First-principles data

## Ba2TaO3N [I4mm, No. 107]
r2SCAN meta-GGA results
net moment: 0.00 μB per atom

## Hf-Ta-Ni-Ga compound Hf3Ta3NiGa2 [P-62m, No. 189]
r2SCAN meta-GGA results
bulk modulus: 160 GPa